Calculated properties

| crystal | system | theory | remark | result |
|---|---|---|---|---|
| near-interfacial N_i defect in a SiO<sub>2</sub>/Si<sub>3</sub>N<sub>4</sub> stack | in a-SiO<sub>2</sub>, 1.1 Å from interface 2, nearest neighbours 1 N + 1 Si (q = +1) and 3 Si (q = -3) | TASK | one site in one model; a metastable level in HSE06; includes a wider rearrangement of the stack; the defect moves or rebonds away from this site; not converged with the cell's size; the same calculation in HSE06 missed its lab check | (-1/-2) charge transition level above the VBM of amorphous Si<sub>3</sub>N<sub>4</sub> 2.44 eV |
| interstitial H atom in the vicinity of the a-Al<sub>2</sub>O<sub>3</sub>/a-Si<sub>3</sub>N<sub>4</sub> interface | 4.6 Å inside a-Al<sub>2</sub>O<sub>3</sub> from interface 1, coordinated by 1 O (q = +1) or 1 Al (q = -1) | HISS | one site in one model; a metastable level in HSE06; the H stays a proton, with its electrons on the stack's own atoms; the same calculation in HSE06 missed its lab check | (0/-1) charge transition level above the VBM of amorphous Si<sub>3</sub>N<sub>4</sub> 0.18 eV |